Calculated properties

Task: estimate the r2SCAN result for interstitial gallium diffusion in AlAs (path: the lowest for long-range travel, charge +1) (remark: not checked against measurements).
Answer: ΔP_min, lowest principal value of the transition-state elastic dipole tensor less the orientational average of the ground-state one (P > 0 for expansion) -3.6 eV, middle principal value of the elastic dipole difference between the transition state and the orientational average of the ground state, positive for expansion 0.5 eV and ΔP_max, largest principal elastic dipole of the transition state after subtracting the orientation-averaged ground-state dipole (positive for dilatation of the crystal) 15.1 eV

Task: estimate the RPBE result for the gold–vacancy pair moving on the tungsten sublattice in W (path: the lowest for long-range travel) (remark: the same calculation in PBEsol missed its lab check).
Answer: ΔP_min, lowest principal value of the transition-state elastic dipole tensor less the orientational average of the ground-state one (P > 0 for expansion) -3.0 eV, middle principal value of the elastic dipole difference between the transition state and the orientational average of the ground state, positive for expansion 3.0 eV and ΔP_max, largest principal elastic dipole of the transition state after subtracting the orientation-averaged ground-state dipole (positive for dilatation of the crystal) 6.3 eV